Computed values

HSE06 gives Sb$_{4}$Te$_{2}$Se (#166) a calculated electronic band gap of 0.0 eV.